Q: What does r2SCAN+rVV10 give for OsAlSb [Cmce]?
A: The density is 10.18 g/cm^3, the formation energy with respect to competing phases is 331 meV per atom, the atomisation energy per atom is 5.05 eV atom⁻¹ and the Fermi-level density of states is 0.15 per eV per atom.

Task: estimate the r2SCAN meta-GGA result for the (210) facet of cubic perovskite BaMoO3.
Answer: electron work function 2.37 eV

Q: What does r2SCAN+rVV10 give for KInGe4Se6S4 [I-4]?
A: The atomic volume is 34.0 A^3/atom.

Q: What does r2SCAN meta-GGA give for LuRu2Si2 [I4/mmm]?
A: The density is 8.92 g/cm^3, the formation energy with respect to competing phases is -116 meV per atom, the atomisation energy per atom is 6.17 eV atom⁻¹ and the Fermi-level density of states is 0.44 per eV per atom.